First-principles data

[HSE06] HfNbNiSi₂ (010) in C2/m, 3.8 Å thick film: DOS within ~0.2 eV of EF = 0.253 states/eV per atom
[HSE06] Ta₂NbWC₄ (110) in P4mm, 8.8 Å thick film: DOS within ~0.2 eV of EF = 0.347 states/eV per atom
[HSE06] VHfTaC₃ (110) in I4mm, 6.6 Å thick film: DOS within ~0.2 eV of EF = 0.231 states/eV per atom
[rMGGAC] VAu (010) in P2₁/m, 8.2 Å thick film: DOS within ~0.2 eV of EF = 0.738 states/eV per atom
[HSE06] Ta₂Ni₃ (100) in P4/nmm, 6.3 Å thick film: DOS within ~0.2 eV of EF = 0.587 states/eV per atom
[HSE06] TiRhGe in P63/mmc, (11-20) surface, 8.6 Å film: DOS within ~0.2 eV of EF = 0.535 states/eV per atom
[r²SCAN] Ru2AgCu3 in Amm2, (110) surface, 4.4 Å film: DOS within ~0.2 eV of EF = 0.708 states/eV per atom
[HSE06+D3(BJ)] AgS2 in Fmmm, sheet, 3 layers: DOS within ~0.2 eV of EF = 0.077 states/eV per atom